First-principles data

Formula	Symmetry	Theory	Real part of the dielectric function at 633 nm	Dielectric loss factor ε″ at 633 nm wavelength
YNi2Ga3	#191	r²SCAN	1.6	19
Mg2ZnIn8	#123	r²SCAN	-40	18